La7PdTa7MoO32(001) surface [No. 1]; r2SCAN; specific surface energy 0.86 J/m2